- trigonal Cd6S3SeTe2 (space group P3m1): PET-OMat-S (machine-learned potential) minimum optical phonon frequency ω_min at the Γ point (imaginary modes negative) 10.46 cm-1
- hexagonal NaCdP (space group P63mc): PET-MAD-S 1.6 (machine-learned potential) minimum optical phonon frequency ω_min at the Γ point (imaginary modes negative) 32.81 cm-1
- hexagonal Zn4Ga2O7 (space group P63/mmc): MACE-MPA-0 (machine-learned potential) minimum optical phonon frequency ω_min at the Γ point (imaginary modes negative) 25.32 cm-1
- rhombohedral Ba2F3Cl (space group R3m): SevenNet-0 (machine-learned potential) minimum optical phonon frequency ω_min at the Γ point (imaginary modes negative) 50.05 cm-1
- InAs, [111] axis strained by +1.5%, remaining dimensions unchanged: GFN1-xTB (tight binding) minimum optical phonon frequency ω_min at the Γ point (imaginary modes negative) 221.1 cm-1
- hexagonal CdS (space group P63mc), in the CdSe lattice: PBEsol minimum optical phonon frequency ω_min at the Γ point (imaginary modes negative) 50.37 cm-1
- tetragonal YScGe (space group I4/mmm): PBE minimum optical phonon frequency ω_min at the Γ point (imaginary modes negative) 94.64 cm-1
- WC-type WN, +1% [1-100] uniaxial strain: PET-OMat-S (machine-learned potential) minimum optical phonon frequency ω_min at the Γ point (imaginary modes negative) 324.5 cm-1